DFT results

With DFT-PBEsol, we obtain for AuPtSr4 (P4/mmm, tetragonal) an elastic stiffness c33 of 66.86 GPa, an elastic stiffness c44 of 3.76 GPa, a polycrystalline Poisson's ratio ν (Hill average) of 0.361, an aggregate compressional wave velocity V_P of 2.705 km s⁻¹, a transverse sound velocity v_t of the polycrystalline aggregate of 1.263 km s⁻¹ and a Debye temperature from elastic wave velocities of 130.9 K.
With DFT-PBEsol, we obtain for TaWIr6 (P4/mmm) an elastic stiffness c33 of 621.4 GPa, an elastic stiffness c44 of 278.0 GPa, a polycrystalline Poisson's ratio ν (Hill average) of 0.236, an aggregate compressional wave velocity V_P of 5.609 km s⁻¹, a transverse sound velocity v_t of the polycrystalline aggregate of 3.299 km s⁻¹ and a Debye temperature from elastic wave velocities of 446.4 K.